Calculations on a substrate-free film comprising 5 (111) cation planes of the cubic ZrO2 crystal (P-43m) (at -6% biaxial strain, bare, held to its symmetry) with r2SCAN on r2SCAN+rVV10 geometries (remark: not checked against measurements; includes the effect of the field from its faces' net charge; keeps its phase only while its symmetry is held) yield a surface excess energy per unit area, averaged over both sides and referenced to the equally strained crystal of 0.712 J/m² and a total energy minus that of the strain-free bulk P21/c structure of 468.7 meV per cation.

With r2SCAN on r2SCAN+rVV10 geometries, we obtain for a free-standing (111) film of 5 cation layers cut from rhombohedral (R3) HfO2 (indexed on a 5.1 × 5.1 × 5.1 Å cell, in-plane lattice relaxed, with areas as cut, bare, faces named by its polarization as cut) (remark: not checked against measurements; the film left that phase as it relaxed, and what it became depends on the search) a surface excess energy per unit area relative to the parent crystal, averaged over both sides of 0.993 J/m², a total energy relative to the bulk m-phase (P21/c) of 476.7 meV per cation and an E_vac at the face with positive polarisation charge referenced to E_vac at the face with negative polarisation charge of -2.41 eV.

Calculations on an unsupported 8-cation-layer (101) slab cleaved from ferroelectric o-Hf0.5Zr0.5O2 (Pca21) (polar axis along c, alternating Hf/Zr layers, 3 OH⁻ added to the positive face and 3 H⁺ to the negative face per 1×2 cell (74 Å²)) with PBEsol on r2SCAN+rVV10 geometries (remark: not checked against measurements; includes the effect of the field from its faces' net charge) yield a surface excess energy per unit area relative to the parent crystal and gaseous H2O at 0 K, averaged over both sides of 1.084 J/m², a relative energy (references: bulk monoclinic P21/c and free H2O, 0 K) of 366.4 meV per cation and a total-energy change per pair of compensating surface charges, relative to the bare film, with H2O consumed (negative if favored) of -2.291 eV.